Computed values

According to DFT (PBEsol), a neutral Br vacancy defect in vacancy-ordered double perovskite Cs2SnBr6 (36 atoms/cell) has an average outward relaxation of the first-neighbor shell around the defect of 0.203 Å and a greatest distance moved by any host atom of 0.203 Å.
According to DFT (LDA), In2SeS [No. 6] (remark: doubtful: it includes the strain energy of another functional's geometry) has a heat of formation of -0.54 eV per atom.
At the DFT (LDA) level, a neutral Zn vacancy defect (next to 3 S and 1 Se) in Zn2SSe [No. 160] (28 atoms/cell) shows a maximum local spin moment of 0.000 μ_B.
At the optB88-vdW level, the (110) surface of diamond cubic Si [Fd-3m] (15.4 Å film, hydrogen-capped) shows an electron affinity of 3.89 eV.
At the DFT (PBE) level, a neutral Al vacancy defect in Hf6Al2CN [No. 12] (30 atoms/cell) shows an electronic DOS in a window of about ±0.4 eV centered on the Fermi energy of 0.598 states/eV per atom.
According to DFT (LDA), the (101) face of Cu2TlTe2 [No. 139] (t_film = 11.7 Å) has a vacuum work function of 5.09 eV.
At the DFT (PBEsol) level, Te substituting for As in Mg2AsH [P4/mmm] (1 in 8) shows an energy of substitution of 0.00 eV.
At the DFT (LDA) level, Ni2AsI [No. 187] (remark: without LO-TO splitting) shows a top zone-centre optical mode of 250 cm^-1.
At the DFT (PBE) level, the (110) face of Ta2W2Mo [No. 107] (t_film = 9.1 Å) shows a vacuum work function of 4.66 eV.
At the PET-MAD-S 1.6 (machine-learned potential) level, N substituting for C in Si3C2Ge [I-4m2] (1 in 10) shows an energy of substitution of 0.21 eV.
At the DFT (PBEsol) level, a sheet of GeCrTe3 shows a unit cell dimension a of 6.777 Å and a geometric thickness (center to center of the outermost atoms) of 3.400 Å.
According to DFT (PBE), CrNbO4 [No. 119] has a magnetization M of 0.50 μB per atom.
According to DFT (PBEsol), HfMoO5 [No. 6] has an average volume per atom of 13.4 Å³ per atom.
According to DFT (LDA), the (001) face of PbSO3 [No. 62] (t_film = 13.5 Å) has an electron affinity of 2.99 eV.
According to HSE06@PBE, the (100) face of Na2CdSnTe4 [No. 121] (t_film = 12.3 Å) has an electron affinity of 4.47 eV.
At the HSE06@PBE level, the (11-20) face of GaBP2 [No. 156] (t_film = 5.2 Å) shows a calculated band gap of 0.72 eV.
At the DFT (LDA) level, the (100) surface of Au3CuSn4 [C2/m] (5.4 Å film) (remark: doubtful: it includes the strain energy of another functional's geometry) shows a surface energy γ of 1.30 J m⁻².
At the WC level, the (100) face of MgZn [No. 59] (t_film = 9.3 Å) (remark: doubtful: it includes the strain energy of another functional's geometry) shows a surface energy γ of 0.71 J m⁻².
According to MACE-MPA-0 (machine-learned potential), Mg4CdO5 [No. 71] has an average volume per atom of 10.5 Å³ per atom.
According to AM05, a neutral In vacancy defect (next to 2 N and 2 P) in In3AlNP3 [No. 38] (32 atoms/cell) (remark: doubtful: the moment doesn't fit the electron count, so bands are partly filled on this k-mesh) has a total spin magnetic moment of the cell of 1.349 μ_B and a maximum local spin moment of 0.350 μ_B.
According to r2SCAN+D3(BJ), I incorporated on the Se sublattice (site 1 of 3) in In4Se3S [No. 156] (1 out of 12) (remark: doubtful: it includes the strain energy of another functional's geometry) has an energy of substitution of 1.26 eV.
At the hybrid DFT (HSE06) level, a neutral Ge vacancy defect in GeSi3 [No. 156] (36 atoms/cell) shows a total spin magnetic moment of the cell of 0.000 μ_B and a maximum local spin moment of 0.000 μ_B.
At the DFT (r2SCAN) level, YInZn2Si2N6 [No. 1] shows a density of 5.425 g/cm3, an average nearest-neighbor distance ⟨d_NN⟩ of 1.854 Å, a unit cell dimension a of 5.115 Å, a b-axis length of 5.713 Å, a unit-cell edge length c of 5.722 Å and an average distance between Y and its 5 nearest neighbours of 2.383 Å.
According to DFT (PBEsol), the (111) surface of L12 TaCo3 [Pm-3m] (10.4 Å film) has a surface energy γ of 3.10 J m⁻².